Simulation summary

GGA-PBEsol run on La2Rh3Ge (R-3m), V_La^0 defect, 24-atom simulation cell finished: electronic density of states near the Fermi level (within about 0.4 eV) = 0.526 states/eV per atom
optPBE-vdW run on Ca4Ag2InGa (R-3m) finished: electronic density of states near the Fermi level (within about 0.4 eV) = 0.662 states/eV per atom
GGA-PBEsol run on Hf2Ta3VC6 (P3m1), v_C^0 defect (site 2 of 6), 48-atom simulation cell finished: electronic density of states near the Fermi level (within about 0.4 eV) = 0.322 states/eV per atom
HSE06 hybrid DFT run on Nb3TiC2Sn2 (P3m1), As substituting for Sn (next to 6 Nb and 6 Sn), 1 in 8 finished: electronic density of states near the Fermi level (within about 0.4 eV) = 0.360 states/eV per atom
r2SCAN meta-GGA run on ordered W0.5Mo0.5 (P4/nmm), H_i^0 defect, 32-atom simulation cell finished: electronic density of states near the Fermi level (within about 0.4 eV) = 0.538 states/eV per atom
GGA-PBEsol run on Ta2NbWRu2 (Cmmm), V_Ta^0 defect, 24-atom simulation cell finished: electronic density of states near the Fermi level (within about 0.4 eV) = 0.503 states/eV per atom
GGA-PBEsol run on RuIr2Si2 (P-3m1), Pd_Ir defect, 1/12 substitution finished: electronic density of states near the Fermi level (within about 0.4 eV) = 0.527 states/eV per atom
r2SCAN meta-GGA run on VFe4Al3 (P4/mmm), Sn_Al defect (site 2 of 2), 1/12 substitution finished: electronic density of states near the Fermi level (within about 0.4 eV) = 0.539 states/eV per atom, largest on-site spin moment = 2.353 μ_B
HSE06 hybrid DFT run on Pt7Sn (Fm-3m), In_Sn defect, 1/4 substitution finished: electronic density of states near the Fermi level (within about 0.4 eV) = 0.776 states/eV per atom
GGA-PBEsol run on Tl2InTiCl6 (R-3) finished: electronic density of states near the Fermi level (within about 0.4 eV) = 0.409 states/eV per atom, spin polarization ratio near the Fermi energy = 95.83 %, largest on-site spin moment = 0.823 μ_B
r2SCAN+SOC run on MgPtAgGa (F-43m), Cd_Mg defect, 1/8 substitution (remark: doubtful) finished: electronic density of states near the Fermi level (within about 0.4 eV) = 0.307 states/eV per atom
r2SCAN meta-GGA run on Co3Al3Si (R-3m), Ga_Si defect, 1/4 substitution finished: electronic density of states near the Fermi level (within about 0.4 eV) = 0.381 states/eV per atom, spin polarization ratio near the Fermi energy = 21.93 %, largest on-site spin moment = 0.512 μ_B
HISS run on LaCu4P3 (P4/mmm), P_Cu^0 defect, 32-atom simulation cell finished: electronic density of states near the Fermi level (within about 0.4 eV) = 0.211 states/eV per atom
HSE06 hybrid DFT run on Sn5SiGe6 (P1), Ge_Sn^0 defect (next to 1 Ge, 2 Si and 1 Sn), 24-atom simulation cell finished: electronic density of states near the Fermi level (within about 0.4 eV) = 0.053 states/eV per atom
rSCAN run on Ti3Pt5 (P4/mmm), V_Pt^0 defect (next to 5 Pt and 5 Ti), 32-atom simulation cell finished: electronic density of states near the Fermi level (within about 0.4 eV) = 0.591 states/eV per atom
r2SCAN meta-GGA run on Hf3ZrC2 (R-3m), Sc substituting for Hf, 1 in 12 finished: electronic density of states near the Fermi level (within about 0.4 eV) = 0.512 states/eV per atom
v2-sregTM run on Nb2V5Mo5 (C2/m) finished: electronic density of states near the Fermi level (within about 0.4 eV) = 0.929 states/eV per atom
HSE06 hybrid DFT run on Y2HfPt3Si4 (P-4m2) finished: electronic density of states near the Fermi level (within about 0.4 eV) = 0.256 states/eV per atom
GGA-PBEsol run on Hf4InSn (P4/mcc) finished: electronic density of states near the Fermi level (within about 0.4 eV) = 0.753 states/eV per atom
GGA-PBEsol run on Zr4GaPN2 (P-6m2), P_i^0 defect, 32-atom simulation cell finished: electronic density of states near the Fermi level (within about 0.4 eV) = 0.327 states/eV per atom
HISS run on Ca2CuO3 (Immm), In_Cu defect, 1/5 substitution finished: electronic density of states near the Fermi level (within about 0.4 eV) = 0.102 states/eV per atom
r2SCAN+D3(BJ) run on TiTaMo2 (P4mm) finished: electronic density of states near the Fermi level (within about 0.4 eV) = 0.974 states/eV per atom
r2SCAN+SOC run on YZr2Zn9 (C2/m) finished: electronic density of states near the Fermi level (within about 0.4 eV) = 0.628 states/eV per atom
BEEF-vdW run on Ca3Pt7Al2 (C2/m), V_Pt^0 defect (7-fold site), 36-atom simulation cell finished: electronic density of states near the Fermi level (within about 0.4 eV) = 0.427 states/eV per atom
r2SCAN+SOC run on La2Ag3CuSn4 (P-4m2) finished: electronic density of states near the Fermi level (within about 0.4 eV) = 0.368 states/eV per atom
r2SCAN meta-GGA run on ScPt4Al3 (R-3m), Pt_Sc^0 defect, 32-atom simulation cell finished: electronic density of states near the Fermi level (within about 0.4 eV) = 0.295 states/eV per atom
rVV10 run on 4Ha-TaSe2, Na_Ta defect (site 3 of 3), 1/12 substitution finished: electronic density of states near the Fermi level (within about 0.4 eV) = 0.594 states/eV per atom
GGA-PBEsol run on FeIr2Zn (P4/mmm) finished: electronic density of states near the Fermi level (within about 0.4 eV) = 0.912 states/eV per atom, largest on-site spin moment = 2.173 μ_B
r2SCAN meta-GGA run on Ga3Al3N4As2 (P3m1) finished: electronic density of states near the Fermi level (within about 0.4 eV) = 0.091 states/eV per atom
r2SCAN meta-GGA run on V3Pt4Ni (Pmmm) finished: electronic density of states near the Fermi level (within about 0.4 eV) = 0.952 states/eV per atom
LDA (VWN) run on Hf2Zr7 (P-62m), Ta_Zr defect (11-fold site), 1/21 substitution finished: electronic density of states near the Fermi level (within about 0.4 eV) = 1.241 states/eV per atom
SOGGA run on La3CuAl3Si2 (P31m), Ga_Si defect, 1/6 substitution finished: electronic density of states near the Fermi level (within about 0.4 eV) = 0.501 states/eV per atom